Computed values

When Ag6SnTe4 (Fmm2) is calculated with r²SCAN+rVV10, the average phonon frequency of the Ag atoms is 72 cm-1, the average phonon frequency of the Sn atoms is 77 cm-1 and the average phonon frequency of the Te atoms is 91 cm-1.
When lanthanum oxysulfide (P63/mmc) is calculated with DFT (r2SCAN), the average phonon frequency of the La atoms is 137 cm-1, the average phonon frequency of the O atoms is 346 cm-1 and the average phonon frequency of the S atoms is 205 cm-1.
We ran r²SCAN+U on MgFeTeO6 (P312) and found that its average phonon frequency of the Mg atoms is 248 cm-1, its average phonon frequency of the Fe atoms is 307 cm-1, its average phonon frequency of the Te atoms is 240 cm-1 and its average phonon frequency of the O atoms is 464 cm-1.
We ran DFT (r2SCAN) on Sr3ErRhO6 (R-3c) and found that its average phonon frequency of the Sr atoms is 145 cm-1, its average phonon frequency of the Er atoms is 153 cm-1, its average phonon frequency of the Rh atoms is 253 cm-1 and its average phonon frequency of the O atoms is 393 cm-1.
When dmitryivanovite (monocalcium aluminate) is calculated with DFT (r2SCAN), the average phonon frequency of the Ca atoms is 199 cm-1, the average phonon frequency of the Al atoms is 487 cm-1 and the average phonon frequency of the O atoms is 477 cm-1.
We ran DFT (r2SCAN) on SrGaPO (P63mc) and found that its average phonon frequency of the Sr atoms is 134 cm-1, its average phonon frequency of the Ga atoms is 187 cm-1, its average phonon frequency of the P atoms is 273 cm-1 and its average phonon frequency of the O atoms is 400 cm-1.
When CdSiN2 (Pna21) is calculated with DFT (r2SCAN), the average phonon frequency of the Cd atoms is 130 cm-1, the average phonon frequency of the Si atoms is 517 cm-1 and the average phonon frequency of the N atoms is 605 cm-1.
When CoFeGe2O6 (C2/c) is calculated with r²SCAN+U, the average phonon frequency of the Co atoms is 198 cm-1, the average phonon frequency of the Fe atoms is 211 cm-1, the average phonon frequency of the Ge atoms is 294 cm-1 and the average phonon frequency of the O atoms is 469 cm-1.
When Sc3Co2Si3 (Cmcm) is calculated with DFT (r2SCAN), the average phonon frequency of the Sc atoms is 209 cm-1, the average phonon frequency of the Co atoms is 197 cm-1 and the average phonon frequency of the Si atoms is 314 cm-1.
We ran r²SCAN+rVV10 on RbEuI3 (Cmcm) and found that its average phonon frequency of the Rb atoms is 64 cm-1, its average phonon frequency of the Eu atoms is 80 cm-1 and its average phonon frequency of the I atoms is 64 cm-1.
When Ga2SeS (P-3m1) is calculated with r²SCAN+rVV10, the average phonon frequency of the Ga atoms is 175 cm-1, the average phonon frequency of the Se atoms is 159 cm-1 and the average phonon frequency of the S atoms is 254 cm-1.
When copper antimony ditelluride (Pnma) is calculated with r²SCAN+rVV10, the average phonon frequency of the Cu atoms is 129 cm-1, the average phonon frequency of the Sb atoms is 94 cm-1 and the average phonon frequency of the Te atoms is 107 cm-1.
We ran r²SCAN+rVV10 on CdSnSbAs (Cc) and found that its average phonon frequency of the Cd atoms is 97 cm-1, its average phonon frequency of the Sn atoms is 128 cm-1, its average phonon frequency of the Sb atoms is 120 cm-1 and its average phonon frequency of the As atoms is 165 cm-1.
When C12H14CuN4O5 (C2) is calculated with r²SCAN+rVV10, the average phonon frequency of the Cu atoms is 206 cm-1, the average phonon frequency of the C atoms is 883 cm-1, the average phonon frequency of the O atoms is 467 cm-1, the average phonon frequency of the N atoms is 696 cm-1 and the average phonon frequency of the H atoms is 1685 cm-1.
When PtSi3As2 (P1) is calculated with DFT (r2SCAN), the average phonon frequency of the Pt atoms is 133 cm-1, the average phonon frequency of the Si atoms is 337 cm-1 and the average phonon frequency of the As atoms is 199 cm-1.
We ran DFT (r2SCAN) on BiIn2RuO8 (Cmmm) and found that its arithmetic mean of the phonon frequencies is 342 cm-1, its Debye temperature from the mean lattice vibrational frequency is 657 K, its widest phononic band gap is 16 cm-1, its zero-point vibrational energy (ZPVE) is 63.7 meV per atom and its specific heat at constant volume at 298 K is 0.348 J g⁻¹ K⁻¹.
When NiAs-type titanium monoantimonide is calculated with DFT (r2SCAN), the average phonon frequency of the Ti atoms is 200 cm-1 and the average phonon frequency of the Sb atoms is 129 cm-1.
We ran DFT (r2SCAN) on RbSbF6 (R-3) and found that its average phonon frequency of the Rb atoms is 72 cm-1, its average phonon frequency of the Sb atoms is 243 cm-1 and its average phonon frequency of the F atoms is 310 cm-1.
When spinel-type HgAl2Se4 is calculated with DFT (r2SCAN), the average phonon frequency of the Hg atoms is 67 cm-1, the average phonon frequency of the Al atoms is 249 cm-1 and the average phonon frequency of the Se atoms is 155 cm-1.
When CuInSeS (Cc) is calculated with DFT (r2SCAN), the arithmetic mean of the phonon frequencies is 162 cm-1, the Debye temperature from the mean lattice vibrational frequency is 311 K, the widest phononic band gap is 52 cm-1, the zero-point vibrational energy (ZPVE) is 30.2 meV per atom and the specific heat at constant volume at 298 K is 0.323 J g⁻¹ K⁻¹.
We ran r²SCAN+rVV10 on orthorhombic calcium chloride (Pnnm) and found that its average phonon frequency of the Ca atoms is 185 cm-1 and its average phonon frequency of the Cl atoms is 148 cm-1.
When GeRuS (Pmn21) is calculated with DFT (r2SCAN), the average phonon frequency of the Ge atoms is 189 cm-1, the average phonon frequency of the Ru atoms is 212 cm-1 and the average phonon frequency of the S atoms is 338 cm-1.
When CuBe2GaTe4 (I-42m) is calculated with r²SCAN+rVV10, the average phonon frequency of the Cu atoms is 139 cm-1, the average phonon frequency of the Be atoms is 415 cm-1, the average phonon frequency of the Ga atoms is 172 cm-1 and the average phonon frequency of the Te atoms is 121 cm-1.
We ran r²SCAN+rVV10 on Bi4Te3S3 (R3m) and found that its average phonon frequency of the Bi atoms is 73 cm-1, its average phonon frequency of the Te atoms is 101 cm-1 and its average phonon frequency of the S atoms is 174 cm-1.